{"compound": "zinc-blende ZnTe", "system": "tellurium-site antimony, sublattice concentration 1/16", "method": "PBE+D3(BJ)", "remark": "doubtful: it includes the strain energy of another functional's geometry", "substitution energy [eV]": 1.44}
{"compound": "rhombohedral Al2GaLuO6", "space_group": "R3, rhombohedral", "system": "gallium-site tin, sublattice concentration 1/4", "method": "SevenNet-l3i5 (machine-learned potential)", "substitution energy [eV]": 2.32}
{"compound": "ordered Sb2Se1.5Te1.5", "system": "selenium-site bismuth (site 3 of 3) in a sheet, sublattice concentration 1/6", "method": "PET-OMat-S (machine-learned potential)", "substitution energy [eV]": 0.87}
{"compound": "orthorhombic TaTiO4", "space_group": "Cmmm, orthorhombic", "system": "tantalum-site bismuth, -1% biaxial strain in the (100) plane ({110} in the parent tetragonal cell), 1/4 doping", "method": "WC", "remark": "doubtful: it includes the strain energy of another functional's geometry", "substitution energy [eV]": 5.36}
{"compound": "T2-Al2MgC2", "space_group": "P-3m1, trigonal", "system": "aluminum-site tin, sublattice concentration 1/12", "method": "PBEsol", "substitution energy [eV]": 3.97}
{"compound": "trigonal ordered Sn0.5Ge0.5C", "space_group": "P3m1, trigonal", "system": "germanium-site gallium (site 2 of 2), sublattice concentration 1/8", "method": "vdW-DF-cx", "remark": "doubtful: it includes the strain energy of another functional's geometry", "substitution energy [eV]": 0.52}
{"compound": "orthorhombic CoKO2", "space_group": "Cmme, orthorhombic", "system": "cobalt-site tin, sublattice concentration 1/8", "method": "LDA", "substitution energy [eV]": -0.85}
{"compound": "tetragonal Cu3Ag3N2", "space_group": "P-4m2, tetragonal", "system": "silver-site lead (site 2 of 2), sublattice concentration 1/12", "method": "PBE", "substitution energy [eV]": 0.37}
{"compound": "tetragonal Sn2Au4K", "space_group": "I4/mcm, tetragonal", "system": "potassium-site sodium, sublattice concentration 1/4", "method": "PET-OMAD-S (machine-learned potential)", "substitution energy [eV]": 0.18}
{"compound": "trigonal TaSi2", "space_group": "P3_212, trigonal", "system": "silicon-site aluminum, sublattice concentration 1/18", "method": "PET-MAD-S 1.6 (machine-learned potential)", "substitution energy [eV]": 0.13}
{"compound": "trigonal ordered W0.5Mo0.5SSe", "space_group": "P3m1, trigonal", "system": "molybdenum-site iron, sublattice concentration 1/4", "method": "LDA", "remark": "doubtful: it includes the strain energy of another functional's geometry", "substitution energy [eV]": 2.53}
{"compound": "cubic OsCaSrH6", "space_group": "F-43m, cubic", "system": "osmium-site cobalt, sublattice concentration 1/4", "method": "r2SCAN", "substitution energy [eV]": 1.32}
{"compound": "cubic SnCs4S4", "space_group": "P-43m, cubic", "system": "sulfur-site chlorine, sublattice concentration 1/16", "method": "PBE", "substitution energy [eV]": -0.87}
{"compound": "monoclinic ordered Ge0.75Si0.25O2", "space_group": "C2/m, monoclinic", "system": "germanium-site bismuth (site 1 of 2), sublattice concentration 1/9", "method": "rev-vdW-DF2", "remark": "doubtful: it includes the strain energy of another functional's geometry", "substitution energy [eV]": 4.43}
{"compound": "tetragonal NiSr2TeO6", "space_group": "I4/m, tetragonal", "system": "strontium-site lutetium, sublattice concentration 1/6", "method": "PBEsol", "remark": "not the ground state", "substitution energy [eV]": -1.00}
{"compound": "ZrOS", "space_group": "P213", "system": "Sb substituting for S, 1 in 8", "method": "LDA", "remark": "doubtful: it includes the strain energy of another functional's geometry", "substitution energy [eV]": 4.27}
{"compound": "ScCu3In2O6", "space_group": "C2/m", "system": "N substituting for O (site 1 of 2), 1 in 18", "method": "r2SCAN", "remark": "doubtful: it includes the strain energy of another functional's geometry", "substitution energy [eV]": 4.19}
{"compound": "rhombohedral InNaSe2", "space_group": "R-3m, rhombohedral", "system": "selenium-site sulfur, sublattice concentration 1/14", "method": "RPBE", "remark": "doubtful: it includes the strain energy of another functional's geometry", "substitution energy [eV]": -0.13}
{"compound": "hexagonal Si2CGe", "space_group": "P6_3mc, hexagonal", "system": "carbon-site boron, sublattice concentration 1/8", "method": "PBE+D3", "remark": "doubtful: it includes the strain energy of another functional's geometry", "substitution energy [eV]": -1.54}
{"compound": "rhombohedral TiNaO2", "space_group": "R3m, rhombohedral", "system": "titanium-site lead, sublattice concentration 1/7", "method": "LDA", "remark": "doubtful: it includes the strain energy of another functional's geometry", "substitution energy [eV]": 6.17}
{"compound": "trigonal GaIn2As3", "space_group": "P3m1, trigonal", "system": "indium-site silicon (site 1 of 2), sublattice concentration 1/8", "method": "PET-OMat-S (machine-learned potential)", "substitution energy [eV]": 0.63}
{"compound": "trigonal ordered Ge2.5Si0.5C", "space_group": "P3m1, trigonal", "system": "germanium-site arsenic (next to 3 Ge and 1 Si), sublattice concentration 1/20", "method": "PBE+D3(BJ)", "remark": "doubtful: it includes the strain energy of another functional's geometry", "substitution energy [eV]": 0.39}
{"compound": "Mg7ZnO8", "space_group": "P2/m", "system": "As substituting for O (site 4 of 4), 1 in 16", "method": "SevenNet-0 (machine-learned potential)", "substitution energy [eV]": 10.09}
{"compound": "monoclinic MoTaHfSi6", "space_group": "P2, monoclinic", "system": "tantalum-site lead, sublattice concentration 1/4", "method": "SevenNet-0 (machine-learned potential)", "substitution energy [eV]": 4.13}